{"compound": "tetragonal Fe3Ta2Hf", "space_group": "P4/mmm, #123", "method": "PBEsol+SOC", "mean density of states in a window of roughly ±0.2 eV centred on E_F [states/eV per atom]": 0.748, "maximum spin magnetic moment on a single atom [μ_B]": 0.989, "maximum absolute site-resolved orbital moment m_orb [μ_B]": 0.035}
{"compound": "NbMo2S4Se2", "space_group": "P3m1", "method": "rev-vdW-DF2", "mean atomic volume [A^3/atom]": 19.7}